{"formula": "MgO (magnesium oxide)", "sg": "Fm-3m", "case": "osmium atom occupying a magnesium lattice site (Os_Mg), charge -1, spin 1/2, about D4h symmetry, nucleus: Mg with 6 O at 2.07 to 2.16 Å, 2.94 Å from the atom with the most spin, mean of 8 alike", "xc": "r2SCAN on HSE06 geometries", "remark": "the isotropic part lacks core polarization", "isotropic ²⁵Mg hyperfine coupling a [MHz]": -1.01, "axial ²⁵Mg hyperfine coupling b (A∥ = a + 2b) [MHz]": -0.17}